Simulation summary

HSE06 predicts that Y3MnAl3SiGe (space group P-6) (collinear AFM, moments changing sign from one (0001) plane to the next) has a theoretical VBM–CBM gap of 0.00 eV.
AM05 predicts that Mn2CuGe (space group P4/mmm) (AFM ↑↓↑↓) has a theoretical VBM–CBM gap of 0.00 eV.